First-principles data

r²SCAN+rVV10 run on polar orthorhombic Hf0.5Zr0.5O2 (space group 29) with cation-site Ni at 9.38% and compensating O vacancies on 4.69% of the O sublattice, zero external stress, random alloy modelled by one Zr15Hf14Ni3O61 SQS finished: mean qB(Ni) = 1.30 e, mean qB(Hf) = 2.71 e, mean qB(Zr) = 2.69 e, mean qB(O) = -1.35 e
DFT (r2SCAN) run on NiSi (Pnma) finished: average Bader atomic charge, Ni = -0.55 e, average Bader atomic charge, Si = 0.55 e